PBEsol at r2SCAN's lattice run on wurtzite aluminum nitride, Ca-B pair (Ca(Al)–B(Al)), charge state 0, Cs symmetry finished: shortest B–N bond length at the defect = 1.446 angstrom